W2Mo4C5Si (space group P3m1), Si_Mo (q = 0) (site 2 of 4), 48-atom cell, μi = μi(pure element); r2SCAN; defect formation energy 3.94 eV
Cd5ZnS6 (space group Pm), V_Cd (q = 0) (site 4 of 5), 24-atom cell, μi = μi(pure element); r2SCAN; defect formation energy 4.47 eV
InGa6As5Sb2 (space group Imm2), V_Ga (q = 0) (site 5 of 6), 28-atom cell, μi = μi(pure element); HSE06 (remark: doubtful: it includes the strain energy of another functional's geometry); defect formation energy 2.32 eV
K2MgC2O6 (space group R-3m), neutral C vacancy, 44-atom cell, from the pure elements; r²SCAN+D4; defect formation energy 10.39 eV
In3Al3P2Sb4 (space group P1), Al_In (q = 0) (next to 4 Sb), 24-atom cell, μi = μi(pure element); PBEsol; defect formation energy -0.36 eV
Nb2W2Ge3Si5 (space group Pmm2), neutral Nb-on-W antisite (next to 6 Ge and 4 Si), 24-atom cell, from the pure elements; r2SCAN; defect formation energy -0.75 eV
Ag14GaGe (space group Amm2), neutral O interstitial, 32-atom cell, from the pure elements; LDA (remark: doubtful: it includes the strain energy of another functional's geometry); defect formation energy -1.89 eV
WMoRh2 (space group Pmm2), V_Rh (q = 0) (site 2 of 2), 32-atom cell, μi = μi(pure element); PBEsol; defect formation energy 3.58 eV
Pt7PdGe2Si6 (space group Pm), Pt_i (q = 0), 32-atom cell, μi = μi(pure element); r²SCAN+SOC (remark: doubtful: it includes the strain energy of another functional's geometry); defect formation energy 1.26 eV
PdGeTe (space group P2_13), Te_Ge (q = 0), 24-atom cell, μi = μi(pure element); PET-MAD-S 1.6 (machine-learned potential); defect formation energy 0.14 eV
SnSiGe2 (space group Pm), V_Sn (q = 0) (next to 3 Ge and 1 Sn), 32-atom cell, μi = μi(pure element); r²SCAN+rVV10; defect formation energy 2.38 eV
YbBi2O4I (space group P4/mmm), V_Yb (q = 0), 32-atom cell, μi = μi(pure element); PBEsol; defect formation energy 11.13 eV